compound, space group, theory, remark, magnetic moment per atom [μ_B/atom]
Al2InBeAsTeSe3, "P1, triclinic", r2SCAN, -, 0.00
Rb2VPN4, F-43m, r2SCAN, -, 0.00
BiGe5Se6, "P2_1/m, monoclinic", rev-vdW-DF2, -, 0.00
Er2UPt9, P4/mmm, r2SCAN, 4f moments left out; the magnetic order is undecided, 0.00
LiSc2HfTiN5, P41, HSE06, -, 0.00
ilmenite SnTiO3, -, HSE06+D3, -, 0.00
Cu2ZnSiTe4, Pmn21, r²SCAN+rVV10, -, 0.00
Al2Cd6Ta, "I4/mmm, tetragonal", r2SCAN, -, 0.00